Computed values

According to PBEsol, cubic perovskite KBiO3 (remark: doubtful) has a bulk elastic modulus of 105 GPa.
At the r²SCAN+D4 level, Cs6TeSF2 (space group Fm-3m, no. 225) shows a bulk elastic modulus of 20 GPa.
According to SevenNet-l3i5 (machine-learned potential), CdZn3S2O2 (space group Amm2) has a bulk elastic modulus of 72 GPa.
According to LDA, B1 AlAs has a bulk elastic modulus of 86 GPa. When AlAs (zincblende, F-43m) is measured, the bulk modulus is 74 GPa.
At the MACE-MPA-0 (machine-learned potential) level, TiGeSi2O8 (space group C2, no. 5) shows a bulk elastic modulus of 18 GPa.
According to MACE-MPA-0 (machine-learned potential), Cd3HgZn4Se8 (space group R3m) has a bulk elastic modulus of 46 GPa.
According to PET-OMat-S (machine-learned potential), VNbCN (space group P3m1) has a bulk elastic modulus of 290 GPa.
According to MACE-MPA-0 (machine-learned potential), PtPd2Hg (space group C2/m) has a bulk elastic modulus of 153 GPa.
According to PET-OMAD-S (machine-learned potential), AlInGaSb3 (space group P1, no. 1) has a bulk elastic modulus of 45 GPa.
According to r2SCAN, TaNb (space group Pm-3m, no. 221) has a bulk elastic modulus of 190 GPa.
According to PBEsol, GaInS3 (space group R-3, no. 148) has a bulk elastic modulus of 86 GPa.
According to PET-OMat-S (machine-learned potential), HfZrSi2 (space group P2_1/m, no. 11) has a bulk elastic modulus of 144 GPa.
According to SevenNet-0 (machine-learned potential), Hf6C5 (space group C2/m, no. 12) has a bulk elastic modulus of 208 GPa.
At the PBEsol level, Mg2Zn2SiGeS8 (space group C2/m) shows a bulk elastic modulus of 77 GPa.
At the PET-OMat-S (machine-learned potential) level, MnFe2Co (space group P3m1, no. 156) shows a bulk elastic modulus of 125 GPa.
At the SevenNet-l3i5 (machine-learned potential) level, SnGe4Te5 (space group Cm, no. 8) shows a bulk elastic modulus of 29 GPa.